Task: estimate the r2SCAN result for Ga5Al2As4P3 (R3m).
Answer: volume 21.7 Å³/atom

Q: What does r2SCAN give for HfMnSb (P4/nmm)?
A: The energy of formation is -0.20 eV/atom.

Task: estimate the r2SCAN result for Ru₆In₅Sn (Cmmm) ((001) biaxial strain, ε = -2%).
Answer: computed band gap 0.00 eV

Q: What does PBEsol give for CsRhS₂ (R3m)?
A: The elastic Debye temperature is 302.6 K.

Task: estimate the MACE-MPA-0 (machine-learned potential) result for MoMnNi₆ (P6̄m2).
Answer: volume 11.7 Å³/atom

Q: What does SevenNet-0 (machine-learned potential) give for TaVSi (P4/nmm)?
A: The bulk modulus is 193 GPa.

Q: What does PBEsol give for MoNi₄Cu (I422)?
A: The energy of formation is 0.41 eV/atom.

Task: estimate the PET-OMat-S (machine-learned potential) result for Ca₆CTeCl₆ (P4/mmm).
Answer: shear modulus (Hill average) 21.77 GPa, Young's modulus (Hill average) 53.49 GPa, elastic constant C11 77.48 GPa, elastic constant C12 10.94 GPa, elastic constant C13 10.68 GPa and elastic constant C33 76.37 GPa

Q: What does PBEsol give for CoPtNi2 (P4/mmm) (remark: without LO-TO splitting)?
A: The top optical phonon is 252 cm-1.

Task: estimate the PBEsol result for Lu2Os2O7 (Fd-3m) (remark: doubtful).
Answer: volume 11.6 Å³/atom

Task: estimate the PBEsol result for ThBi (Pm-3m).
Answer: energy of formation -0.59 eV/atom

Task: estimate the SevenNet-l3i5 (machine-learned potential) result for CoNi₂Sn (P4/mmm).
Answer: energy of formation -0.10 eV/atom